Calculated properties

We ran HSE06 on a (010)-oriented CsPdBr$_{3}$ surface in C2/m (5.4 Å thick layer) and found that its ionization energy is 7.18 eV. We ran HSE06 on a (11$\bar{2}$0)-oriented CaLaAsSe surface in R3m (8.6 Å thick layer) and found that its ionization energy is 4.23 eV. When a (100)-oriented InGaAs$_{2}$ surface in P$\bar{4}$m2 (14.5 Å thick layer) is calculated with HSE06, the ionization energy is 5.18 eV. When a (110)-oriented SrGeV$_{2}$O$_{8}$ surface in C2/m (9.2 Å thick layer) is calculated with SCAN, the ionization energy is 8.50 eV. We ran LDA on a 2D slab of Sn$_{2}$O$_{3}$ in R$\bar{3}$ (2L) and found that its ionization energy is 5.45 eV. When a (11$\bar{2}$0)-oriented Al$_{2}$PSb surface in R3m (8.2 Å thick layer) is calculated with HSEsol, the ionization energy is 5.53 eV. When a (100)-oriented CsAg$_{3}$Se$_{2}$ surface in C2/m (7.6 Å thick layer) is calculated with r2SCAN+rVV10, the ionization energy is 3.81 eV. We ran r2SCAN on a (10$\bar{1}$0)-oriented B8 BaO surface (6.5 Å thick layer) and found that its ionization energy is 2.01 eV. When BaO (Fm-3m) is measured, the ionisation energy is 5 eV (photoemission threshold). We ran HSE06 on Sb substituting for Pt in a sheet of HfSnPtS6 (1 in 4) and found that its ionization energy is 5.95 eV. We ran PBEsol on a (010)-oriented SrAgBiSe$_{3}$ surface in P2$_{1}$/m (8.4 Å thick layer) and found that its ionization energy is 5.18 eV. We ran r2SCAN on a 2D slab of Zr$_{2}$TiSe$_{6}$ in P$\bar{3}$1m (2L) and found that its ionization energy is 5.72 eV. When a (100)-oriented Cd$_{3}$Zn$_{2}$S$_{2}$Te$_{3}$ surface in Imm2 (4.3 Å thick layer) is calculated with r2SCAN+rVV10, the ionization energy is 5.31 eV.